Calculated properties

zirconium pyroarsenate (space group C2/c, No. 15) / DFT (r2SCAN) / electric field gradient V_zz at Zr 3.33 ×10²¹ V/m² / Zr quadrupolar asymmetry parameter η_Q 0.61 / magnitude of e²qQ/h at the Zr site 14.2 MHz / max. NQR freq. (Zr) 4.00 MHz / electric field gradient V_zz at As 10.1 ×10²¹ V/m² / As quadrupolar asymmetry parameter η_Q 0.14
Ba4Cu2O7 (space group P21/c, No. 14) / DFT (r2SCAN) / mean atomic volume 16 Å³/atom